r²SCAN+rVV10//rev-vdW-DF2 predicts that the reaction cyclo[C(CHC)CHCHCHCHCH]* → cyclo[C(CC)CHCHCHCHCH]* + H* on Mo(111) (remark: not checked against measurements) has an energy of reaction with all species adsorbed separately of -0.23 eV.

optB88-vdW//rev-vdW-DF2 gives the reaction RuCp2* + O* → Ru(Cp)* + cyclo[CH(O)CHCHCHCH]* on Ru(10-11) (remark: this method puts whole depositions too far uphill) an energy of reaction with all species adsorbed separately of -1.83 eV.